Computed values

Cu2In4Sr3 (C2/m, monoclinic) | r2SCAN | plasma frequency: 3.24 eV | rms Fermi velocity: 4.81 ×10⁵ m/s | resistivity times mean free path: 24.9 ×10⁻¹⁶ Ω m² | lowest plasma frequency: 2.30 eV | highest plasma frequency: 4.04 eV | resistivity times mean free path along best axis: 15.9 ×10⁻¹⁶ Ω m²
Cu3Ni2Pd6 (P-1, triclinic) | r2SCAN | plasma frequency: 4.50 eV | rms Fermi velocity: 4.25 ×10⁵ m/s | resistivity times mean free path: 13.2 ×10⁻¹⁶ Ω m² | lowest plasma frequency: 4.07 eV | highest plasma frequency: 4.93 eV | resistivity times mean free path along best axis: 11.3 ×10⁻¹⁶ Ω m²
AuCaFeP (P4/nmm, tetragonal) | r2SCAN | plasma frequency: 2.79 eV | rms Fermi velocity: 3.78 ×10⁵ m/s | resistivity times mean free path: 27.9 ×10⁻¹⁶ Ω m² | lowest plasma frequency: 1.73 eV | highest plasma frequency: 3.19 eV | resistivity times mean free path along best axis: 22.6 ×10⁻¹⁶ Ω m²
SrCu4As2 (R-3m) | r2SCAN | plasma frequency: 2.85 eV | rms Fermi velocity: 5.02 ×10⁵ m/s | resistivity times mean free path: 32.6 ×10⁻¹⁶ Ω m² | lowest plasma frequency: 2.64 eV | highest plasma frequency: 2.96 eV | resistivity times mean free path along best axis: 30.2 ×10⁻¹⁶ Ω m²
AgSe4Y6 (Cmcm, orthorhombic) | r2SCAN+rVV10 | plasma frequency: 2.44 eV | rms Fermi velocity: 3.24 ×10⁵ m/s | resistivity times mean free path: 28.8 ×10⁻¹⁶ Ω m² | lowest plasma frequency: 2.03 eV | highest plasma frequency: 2.87 eV | resistivity times mean free path along best axis: 21.7 ×10⁻¹⁶ Ω m²
MgMoRh2 (P4/mmm, tetragonal) | r2SCAN | plasma frequency: 6.29 eV | rms Fermi velocity: 5.97 ×10⁵ m/s | resistivity times mean free path: 7.68 ×10⁻¹⁶ Ω m² | lowest plasma frequency: 6.19 eV | highest plasma frequency: 6.49 eV | resistivity times mean free path along best axis: 7.35 ×10⁻¹⁶ Ω m²
Ca2CoLa6Ru (Fm-3m, cubic) | r2SCAN | plasma frequency: 2.48 eV | rms Fermi velocity: 2.82 ×10⁵ m/s | resistivity times mean free path: 26.2 ×10⁻¹⁶ Ω m² | spin polarisation of current: -13 %
InTe2 (C2/m, monoclinic) | r2SCAN+rVV10 | plasma frequency: 0.51 eV | rms Fermi velocity: 2.46 ×10⁵ m/s | resistivity times mean free path: 529 ×10⁻¹⁶ Ω m² | lowest plasma frequency: 0.27 eV | highest plasma frequency: 0.64 eV | resistivity times mean free path along best axis: 359 ×10⁻¹⁶ Ω m²
Au2EuSi2 (I4/mmm, tetragonal) | r2SCAN | plasma frequency: 4.28 eV | rms Fermi velocity: 5.32 ×10⁵ m/s | resistivity times mean free path: 15.3 ×10⁻¹⁶ Ω m² | lowest plasma frequency: 4.23 eV | highest plasma frequency: 4.36 eV | resistivity times mean free path along best axis: 13.7 ×10⁻¹⁶ Ω m²
Co3CuPd2Se8 (R3m, rhombohedral) | r2SCAN | plasma frequency: 2.61 eV | rms Fermi velocity: 3.15 ×10⁵ m/s | resistivity times mean free path: 24.2 ×10⁻¹⁶ Ω m² | lowest plasma frequency: 2.45 eV | highest plasma frequency: 2.88 eV | resistivity times mean free path along best axis: 22.0 ×10⁻¹⁶ Ω m²
AsRbRh (P4/nmm, tetragonal) | r2SCAN+rVV10 | plasma frequency: 2.88 eV | rms Fermi velocity: 4.12 ×10⁵ m/s | resistivity times mean free path: 25.6 ×10⁻¹⁶ Ω m² | lowest plasma frequency: 1.08 eV | highest plasma frequency: 3.45 eV | resistivity times mean free path along best axis: 18.0 ×10⁻¹⁶ Ω m²
Zr2CBi (R3m) | r2SCAN | plasma frequency: 4.99 eV | rms Fermi velocity: 6.42 ×10⁵ m/s | resistivity times mean free path: 13.3 ×10⁻¹⁶ Ω m² | lowest plasma frequency: 2.82 eV | highest plasma frequency: 5.78 eV | resistivity times mean free path along best axis: 9.93 ×10⁻¹⁶ Ω m²
Ge2MgSr (Pnma, orthorhombic) | r2SCAN | plasma frequency: 2.29 eV | rms Fermi velocity: 4.40 ×10⁵ m/s | resistivity times mean free path: 45.0 ×10⁻¹⁶ Ω m² | lowest plasma frequency: 1.52 eV | highest plasma frequency: 3.19 eV | resistivity times mean free path along best axis: 25.5 ×10⁻¹⁶ Ω m²
Ge3MgPd4Y2 (P-4m2, tetragonal) | r2SCAN | plasma frequency: 4.04 eV | rms Fermi velocity: 4.79 ×10⁵ m/s | resistivity times mean free path: 15.0 ×10⁻¹⁶ Ω m² | lowest plasma frequency: 3.18 eV | highest plasma frequency: 4.40 eV | resistivity times mean free path along best axis: 12.4 ×10⁻¹⁶ Ω m²
Ga2Sc3Zn3 (Cmcm, orthorhombic) | r2SCAN | plasma frequency: 2.77 eV | rms Fermi velocity: 2.99 ×10⁵ m/s | resistivity times mean free path: 22.1 ×10⁻¹⁶ Ω m² | lowest plasma frequency: 2.29 eV | highest plasma frequency: 3.26 eV | resistivity times mean free path along best axis: 16.3 ×10⁻¹⁶ Ω m²
LaPt2As2 (P4/nmm) | r2SCAN | plasma frequency: 3.85 eV | rms Fermi velocity: 6.67 ×10⁵ m/s | resistivity times mean free path: 22.9 ×10⁻¹⁶ Ω m² | lowest plasma frequency: 2.50 eV | highest plasma frequency: 4.37 eV | resistivity times mean free path along best axis: 17.7 ×10⁻¹⁶ Ω m²
LaZrIn2 (P4/mmm) | r2SCAN | plasma frequency: 4.20 eV | rms Fermi velocity: 4.77 ×10⁵ m/s | resistivity times mean free path: 14.7 ×10⁻¹⁶ Ω m² | lowest plasma frequency: 3.09 eV | highest plasma frequency: 4.66 eV | resistivity times mean free path along best axis: 12.2 ×10⁻¹⁶ Ω m²
P2Pd8Y (C2/m, monoclinic) | r2SCAN | plasma frequency: 3.48 eV | rms Fermi velocity: 4.32 ×10⁵ m/s | resistivity times mean free path: 18.8 ×10⁻¹⁶ Ω m² | lowest plasma frequency: 3.20 eV | highest plasma frequency: 3.75 eV | resistivity times mean free path along best axis: 16.4 ×10⁻¹⁶ Ω m²
MnTa6W5 (Immm, orthorhombic) | r2SCAN | plasma frequency: 4.60 eV | rms Fermi velocity: 4.45 ×10⁵ m/s | resistivity times mean free path: 11.2 ×10⁻¹⁶ Ω m² | lowest plasma frequency: 4.02 eV | highest plasma frequency: 5.46 eV | resistivity times mean free path along best axis: 7.92 ×10⁻¹⁶ Ω m²
CaFe3Si2 (P6/mmm) | r2SCAN | plasma frequency: 2.20 eV | rms Fermi velocity: 1.97 ×10⁵ m/s | resistivity times mean free path: 21.7 ×10⁻¹⁶ Ω m² | lowest plasma frequency: 1.94 eV | highest plasma frequency: 2.31 eV | resistivity times mean free path along best axis: 18.7 ×10⁻¹⁶ Ω m²
ordered Hf0.75Zr0.25Rh (R-3m, rhombohedral) | r2SCAN | plasma frequency: 3.75 eV | rms Fermi velocity: 3.39 ×10⁵ m/s | resistivity times mean free path: 12.9 ×10⁻¹⁶ Ω m² | lowest plasma frequency: 3.72 eV | highest plasma frequency: 3.81 eV | resistivity times mean free path along best axis: 12.7 ×10⁻¹⁶ Ω m²
Ir6NpU (P4/mmm, tetragonal) | r2SCAN | plasma frequency: 4.34 eV | rms Fermi velocity: 4.67 ×10⁵ m/s | resistivity times mean free path: 13.1 ×10⁻¹⁶ Ω m² | lowest plasma frequency: 4.05 eV | highest plasma frequency: 4.48 eV | resistivity times mean free path along best axis: 12.1 ×10⁻¹⁶ Ω m²
Al2CuFeIr2Zr2 (P-4m2, tetragonal) | r2SCAN | plasma frequency: 3.26 eV | rms Fermi velocity: 3.41 ×10⁵ m/s | resistivity times mean free path: 17.5 ×10⁻¹⁶ Ω m² | lowest plasma frequency: 3.14 eV | highest plasma frequency: 3.31 eV | resistivity times mean free path along best axis: 16.6 ×10⁻¹⁶ Ω m²
AgSn4Sr (P2_1/m, monoclinic) | r2SCAN | plasma frequency: 4.69 eV | rms Fermi velocity: 7.72 ×10⁵ m/s | resistivity times mean free path: 18.2 ×10⁻¹⁶ Ω m² | lowest plasma frequency: 4.61 eV | highest plasma frequency: 4.86 eV | resistivity times mean free path along best axis: 17.6 ×10⁻¹⁶ Ω m²